crystal	space group	functional	calculated band gap [eV]
Na2Bi2S3O	Imm2, #44	mBJ	0.63